First-principles data

formula; system; theory; shortest W-Al distance [Å]; shortest W-Sc distance [Å]; Bader charge of the W solute [e]; expansion normal to the boundary, relative to the clean one [Å]
W at the Sc site of the Σ11 (113) symmetric tilt grain boundary about [1-10] in L1₂ Al3Sc; 0.9 solute atoms per nm²; DFT (r2SCAN); 2.66; 2.93; -2.87; -0.04